compound & space group & method & remark & mixing enthalpy with respect to Pm-3m ScAu and Pm-3m ScCu [meV atom⁻¹] \\
\hline
intermetallic Sc2CuAu & P4/mmm & rSCAN & doubtful: it includes the strain energy of another functional's geometry & 0.148 \\